Calculated properties

bare Mo(110) versus amorphous SiO2 with 4.1 OH per nm², initial uptake of bis(ethylbenzene)molybdenum after the inhibitor (dimethylamino)trimethylsilane (100 Pa; a full layer wherever it stays), precursor at 10 Pa; transition-state theory on optB88-vdW//r²SCAN+rVV10 (no better than guessing on published processes) (remark: r2SCAN+rVV10 missed its lab check on sticking probabilities; first steps on ideal surfaces, not a film's selectivity; one patch of a glass that a learned potential made; the limits are for a further step that takes 1 s or no time; the slab has a lower form; this approach missed its lab check on selectivity; uptake on Mo(110) is rough; uptake on SiO2 is rough); lower estimate of log10 of the relative uptake rate, Mo(110) vs. SiO₂, at T = 150 °C 27.5; lower estimate of log10 of the relative uptake rate, Mo(110) vs. SiO₂, at T = 250 °C 22.2; upper end of the range of log10(rate on Mo(110) / rate on SiO₂) for uptake at 150 °C 36.4; upper end of the range of log10(rate on Mo(110) / rate on SiO₂) for uptake at 250 °C 32.0